Simulation summary

* Mg2Cd2SeTe3 (space group #160), vanadium replacing cadmium (next to 4 Te), 1/8 substitution: MACE-MPA-0 (machine-learned potential) substitution energy 1.5 eV
* AgCuHgSnTe4 (space group #82), V_Hg⁰ defect, calculated in a cell of 32 atoms: HSE06 hybrid DFT calculated widest gap near the Fermi level 0.376 eV, calculated gap between filled and empty levels 0.000 eV
* Ir2Ni3Cu3Al8 (space group #99), V_Ir⁰ defect (8-fold site), calculated in a cell of 32 atoms: r2SCAN+SOC density of states within about 0.4 eV of the Fermi level 0.298 states/eV per atom
* Ti3MoCo2 (space group #123): MACE-MPA-0 (machine-learned potential) lowest optical phonon at the zone centre (negative if imaginary) 83.78 cm⁻¹